Calculated properties

We ran TASK on GeO$_2$/Ge(001) interface with a nearby oxygen vacancy (0.4 Å from interface 1 on the amorphous GeO$_2$ side) (remark: one site in one model; a metastable level in HSE06; the same calculation in HSE06 missed its lab check) and found that its transition level above valence band of Ge (-1/-2) is 0.58 eV.